First-principles data

Crystal & Case & Theory & Remark & Segregation energy from an interstitial site in bulk Ru (negative if bound) (most stable site) [eV] \\
\hline
H solute at the (21-31) twin boundary in hexagonal close-packed Ru & areal solute density 1/0.93 nm⁻² & GGA-PBEsol & the same calculation in r2SCAN missed its lab check & -0.42 \\
O segregated to the coincidence interface between Ru(0001) and N-terminated TaN(0001) in the WC structure & interfacial solute density of one atom per 1.01 nm², 16:13 surface cells in coincidence at 13.9°, TaN side strained by 2.2% and 2.2% & GGA-PBEsol & not checked against measurements; an idealized interface, with no sites tried inside the TaN & -2.07 \\